{"compound": "tetragonal niobium trialuminide", "space_group": "I4/mmm, no. 139", "system": "D0₂₂ structure, uniform hydrostatic tensile loading", "method": "RPBE", "negative pressure −P at an average linear strain of 12% [GPa]": 20.0, "negative pressure −P at an average linear strain of 14% [GPa]": 20.5, "negative pressure −P at an average linear strain of 16% [GPa]": 20.5, "negative pressure −P at an average linear strain of 18% [GPa]": 20.2, "negative pressure −P at an average linear strain of 20% [GPa]": 19.7}
{"compound": "Ru", "space_group": "Fm-3m", "system": "in hydrostatic tension", "method": "r2SCAN", "remark": "run without spin, though a magnetic state lies lower at the highest stress", "negative pressure −P at an average linear strain of 0.8% [GPa]": 7.47, "negative pressure −P at an average linear strain of 2% [GPa]": 17.0}
{"compound": "TaAl3", "space_group": "I4/mmm", "system": "D022 structure, in hydrostatic tension", "method": "RPBE", "negative pressure −P at an average linear strain of 12% [GPa]": 20.9, "negative pressure −P at an average linear strain of 14% [GPa]": 21.3, "negative pressure −P at an average linear strain of 16% [GPa]": 21.4, "negative pressure −P at an average linear strain of 18% [GPa]": 21.0, "negative pressure −P at an average linear strain of 20% [GPa]": 20.4}